Simulation summary

Within r2SCAN, complex of one oxygen vacancy and 2 fluorine atoms near the a-La2O3/a-HfO2 interface (a-HfO2 side of interface 1, d = 0.5 Å) (remark: one site in one model; a lower structure may be missing; includes a wider rearrangement of the stack; not checked against measurements) is found to have an Eb (positive = bound) vs. 2 isolated interstitial F atoms 5.8 Å into a-HfO2, EF at midgap of a-La2O3 of 3.57 eV.